DFT results

Crystal; Symmetry; System; Functional; Remark; Result; experiment
Sr3MgCdSb2Te2; R3m; -; r²SCAN+rVV10; -; bulk modulus B0 40 GPa; -
auricupride (Cu3Au); -; (221) facet; r2SCAN; -; E_surf 1.48 J/m^2; -
Cu15O16; P-1, No. 2; -; r²SCAN+U+rVV10; -; cell volume per atom 10.5 Å³ per atom; -
Zn2AsCl; I-42d, No. 122; Li-on-Zn substitution (Li_Zn); derived from HSE06, and from the study of a defect (r²SCAN+rVV10, against HSE06's band edges, with one trapped carrier's self-interaction removed); -; energy separation between the dopant's acceptor level and the closer band edge 1.10 eV; -
Bi14SnTcAs8S12; P3m1, No. 156; -; r²SCAN+rVV10; -; "maximum atomic magnetic moment μ_max 2.01 μ_B; saturation magnetization 0.00 T; energy change from FM to the most stable non-FM ordering -27 meV per magnetic atom"; -
Sr2MgTeO6; C2/m, No. 12; (100) facet; r2SCAN; -; E_surf 1.44 J/m^2; -
NiTiF8; Pmmn; (102) surface; r²SCAN+rVV10; -; "depth of the conduction band minimum below the vacuum level in semilocal DFT 9.03 eV; ionisation energy I at the semilocal level 10.66 eV"; -
LiRh2Al; Fm-3m; (111) surface; r2SCAN; -; E_surf 2.00 J/m^2; -
Ir2Ga2Ge; P-4c2, No. 116; -; r2SCAN; -; "ρ 12.72 g/cm³; cohesive energy of the solid 5.18 eV atom⁻¹; N(EF) 0.058 per eV per atom"; -
MgZrNi3ZnSb3; Cm, No. 8; -; r²SCAN+rVV10; -; bulk modulus B0 114 GPa; -
Ti5Re3Ru; P3m1, No. 156; (11-20) facet; r2SCAN; on (11−20), C next to Ti, H to Re and Ti; adsorption energy ΔE_ads of CH4 dissociated into neighboring fragments, calculated with r2SCAN -1.75 eV; -
Lu2Zr11C12; P-1, No. 2; -; r2SCAN; -; formation enthalpy -0.92 eV atom⁻¹; -
Ag2Al4AsPS4; Pmc21, No. 26; -; HSE06; -; calculated smallest direct gap 2.60 eV; -
Sc2PtGe6; Cmmm, No. 65; (041) facet; r2SCAN; -; work function 4.25 eV; -
Zr6ON6; R3m; -; r2SCAN; -; bulk modulus B0 238 GPa; -
Gd2CrSiO8; I-4, No. 82; -; r2SCAN; -; formation enthalpy -2.98 eV atom⁻¹; -
Sr2MgSe3; Cmc21, No. 36; -; r²SCAN+rVV10; -; formation enthalpy -1.99 eV atom⁻¹; -
silicon; I-43m, No. 217; -; r2SCAN; -; net magnetization 0.00 Bohr magnetons per atom; -
NaYb2Ta7C8; P-3m1, No. 164; no spin; r2SCAN; -; calculated energy band gap 0.00 eV; -
copper metasilicate; P2/m, No. 10; -; r²SCAN+U; -; "ρ 3.67 g/cm³; energy relative to competing phases 46 meV per atom"; -
RbBa2Pt8; Cm; -; r2SCAN; -; "ρ 14.18 g/cm³; energy relative to competing phases 59 meV per atom; cohesive energy of the solid 5.11 eV atom⁻¹; N(EF) 0.40 per eV per atom"; -
Sc2Hf14Ga5C10Br; P-6m2; -; r2SCAN; -; "percentage area of the main crystallographic form in the equilibrium habit 72 %; energy of formation of a 5 nm nanocrystal -0.799 eV atom⁻¹; equilibrium crystal shape (ECS) sphericity Ψ 0.61"; -
Cs5Ca2As2; I4/mmm, No. 139; -; r²SCAN+rVV10; the magnetic order is undecided; net magnetization 0.08 Bohr magnetons per atom; -
Mg16Pt9; F-43m, No. 216; -; r2SCAN; -; cell volume per atom 17.6 Å³ per atom; -
lithium bismuthate; R-3, No. 148; -; r²SCAN+rVV10; -; calculated energy band gap 1.72 eV; LiBiO3 (Pccn): optical gap 1.7 eV (diffuse reflectance)
sodium nitrate; P21/m, No. 11; -; r²SCAN+rVV10; -; formation enthalpy -1.02 eV atom⁻¹; NaNO3 (R-3c): formation enthalpy -467 kJ/mol (298 K)
4H-SrMnO3; P63/mmc; (10-10) surface; r2SCAN; -; E_surf 1.09 J/m^2; -
langasite-type La3Zn3Ge2SbO14; -; (20-21) facet; r2SCAN; may be polar; E_surf 1.07 J/m^2; -
Ir2B; P63/mmc, No. 194; -; r2SCAN; -; formation enthalpy -0.15 eV atom⁻¹; -
Ra4CuAsS3; P63/mmc, No. 194; -; HSE06; -; calculated energy band gap 1.29 eV; -
EuAg12Cd5Sn5SiTe12Se12; C2, No. 5; -; r²SCAN+rVV10; -; formation enthalpy -0.34 eV atom⁻¹; -
thallium niobate; Fd-3m, No. 227; (111) facet; PBEsol; may be polar; E_surf 0.85 J/m^2; -